First-principles data

r2SCAN+rVV10 gives In8Bi3 (C2/m) an interband imaginary permittivity ε″ at 3 eV of 11 and an interband imaginary permittivity ε″ at 5 eV of 1.7.